DFT results

Q: What does r2SCAN+rVV10 give for a Cl atom (in Cl2Mo; bonded to Mo, and to W of the surface; one of 2 alike) of reacted MoCl5 (split into Cl2Mo (on W) and 3 × Cl (on W)) on bare W(110) slab (adsorbed at a surface density of 0.88 × 10¹⁴ per cm²) (remark: other products may be lower)?
A: The d_Cl-Mo is 2.37 Å, the Cl(adsorbate)-W(surface) bond distance is 2.55 Å and the height above the topmost non-hydrogen atom of the adsorbate-free surface is 2.6 Å.

Q: What does r2SCAN+rVV10 give for a Cl atom (in Cl4Mo; bonded to Mo, and to Mo of the surface; one of 2 alike) of the adsorbed product of the step MoCl5 → MoCl4* + Cl* on bare Mo(110) (coverage 0.89 per nm²) (remark: the product may have lower forms)?
A: The d_Cl-Mo is 2.44 Å, the Cl(adsorbate)-Mo(surface) bond distance is 2.51 Å and the height above the topmost non-hydrogen atom of the adsorbate-free surface is 2.6 Å.